Computed values

DFT-LDA run on Ag₂FeCuAs₂O₈ [P4̄] (remark: doubtful: it includes the strain energy of another functional's geometry) finished: alloy formation enthalpy from the I4̄ parent compounds AgCuAsO₄ and AgFeAsO₄ = -15.50 meV per atom